DFT results

compound & experimental value & method & remark & result \\
\hline
Ni2Ga3 on Ge(110) & - & r2SCAN with HSE06 band edges & this method failed its lab check & E_c − E_F at the interface 0.51 eV; E_F − E_v at the interface 0.14 eV \\
Nb3B2 (110) [P4/mbm]/Sr4P2O (001) [I4/mmm] interface & - & r2SCAN+rVV10 with HSE06 band edges & this method failed a lab check: a barrier's change between two metals on one substrate & E_c − E_F at the interface 0.55 eV; E_F − E_v at the interface 1.35 eV \\
SrNb4O6 (001) [P4/mmm]/PdSe (001) [P4_2/mbc] interface & - & r2SCAN+rVV10 with HSE06 band edges & this method failed a lab check: a barrier's change between two metals on one substrate & E_c − E_F at the interface 0.20 eV; E_F − E_v at the interface 0.71 eV \\
NaF (110) covered by NiAl (110) & - & r2SCAN+rVV10 with HSE06 band edges & - & E_c − E_F at the interface 2.54 eV \\
amorphous Ge0.8Mg0.2O1.8 on 4H-SiC & - & r2SCAN with hybrid band edges & a learned potential made the glass; this method failed a lab check: barrier for electrons & CBO (Ge0.8Mg0.2O1.8 relative to 4H-SiC) -0.265 eV \\
Mg/6H-SiC (0001) Schottky junction & Mg on SiC (6H): Schottky barrier for electrons 0.3 eV (n-type, Si-face, I-V) & r2SCAN with HSE06 band edges & this method failed its lab check & E_c − E_F at the interface 0.78 eV; E_F − E_v at the interface 2.13 eV \\
Pm-3m MgAu(100) on P3121 GeO2(10-11) & - & r2SCAN+rVV10 with HSE06 band edges & this method failed a lab check: a barrier's change between two metals on one substrate & E_c − E_F at the interface 0.22 eV; E_F − E_v at the interface 5.22 eV \\
Co2Si/InGaP2 (001) Schottky junction & - & r2SCAN with HSE06 band edges & this method failed a lab check: a barrier's change between two contacts on one III–V crystal; this method failed a lab check: a barrier's change between two nitrides or other such compounds on Si or Ge & E_c − E_F at the interface 0.92 eV; E_F − E_v at the interface 0.82 eV \\
Pnma TiSi(001) on P-31m Li2ZrF6(10-11) & - & r2SCAN+rVV10 with HSE06 band edges & this method failed a lab check: a barrier's change between two metals on one substrate & E_c − E_F at the interface 0.80 eV; E_F − E_v at the interface 8.18 eV \\
Ta2B/Ge (111) Schottky junction & - & r2SCAN with HSE06 band edges & this method failed its lab check & E_c − E_F at the interface 0.51 eV; E_F − E_v at the interface 0.15 eV \\
4H-SiC covered by a-Sm0.6Ga0.4O1.5 & - & r2SCAN with hybrid band edges & a learned potential made the glass; this method failed a lab check: barrier for electrons; 4f levels left out & CBO (Sm0.6Ga0.4O1.5 relative to 4H-SiC) -0.305 eV \\
Bi/F-terminated diamond (111) Schottky junction & - & r2SCAN with HSE06 band edges & this method failed its lab check & E_c − E_F at the interface 0.65 eV; E_F − E_v at the interface 4.65 eV \\